Calculated properties

the [Si(C2H4NO2)2(OH)4]²⁻ anion in water (octahedral, singlet, ligand bound by 2 amine N; ligand, in any protonation state: glycinate) was studied in B3LYP-D4/C-PCM with 12 explicit outer waters, where its mean bond length from Si to the ligand's amine N equals 2.018 Å, its mean bond length from Si to hydroxide equals 1.756 Å, its number of hydrogen bonds donated to the outer waters equals 2 and its number of hydrogen bonds accepted from the outer waters equals 11.